Calculated properties

When a short-circuited metal-ferroelectric-metal capacitor with (001)-oriented Pca21 Hf<sub>0.5</sub>Zr<sub>0.5</sub>O<sub>2</sub> and RuAl(110) electrodes (8 cation planes thick, ordered alloy, CsCl-type RuAl strained to fit the film, abrupt single-domain model, polarization counted from cubic fluorite, with 1 O added for each outermost cation at its top interface, polarized toward the top interface) is calculated with PBEsol on r²SCAN+rVV10 geometries (remark: the same calculation in HSE06 missed its lab check), the Schottky barrier for electrons Φ<sub>Bn</sub> (P away from the contact) is 1.38 eV, the n-type Schottky barrier with polarisation pointing towards the interface is 1.33 eV, the depth of the valence-band maximum below the electrode Fermi level (P away from the interface) is 2.67 eV and the Φ<sub>p</sub> (P pointing toward the interface) is 2.71 eV.
When the Al(001)/BaTiO<sub>3</sub>(001)/SrRuO<sub>3</sub>(001) capacitor, listed top to bottom, with SrO-ended SrRuO<sub>3</sub> and tetragonal P4mm BaTiO<sub>3</sub>, in short circuit (TiO<sub>2</sub>-ended film 17 cation planes thick, cubic perovskite SrRuO<sub>3</sub> and fcc Al in-plane matched to the film, abrupt single-domain, polarization pointing down) is calculated with TASK on r²SCAN+rVV10 geometries (remark: the same calculation in HSE06 missed its lab check; an electrode reconstructed; sensitive to spin; carriers spilled into the film in r2SCAN+rVV10, so barriers and fields reflect a pinned band edge, not the interface), the Schottky barrier for electrons Φ<sub>Bn</sub> (P away from the contact) is -0.29 eV, the n-type Schottky barrier with polarisation pointing towards the interface is 0.16 eV, the depth of the valence-band maximum below the electrode Fermi level (P away from the interface) is 2.92 eV and the Φ<sub>p</sub> (P pointing toward the interface) is 2.47 eV.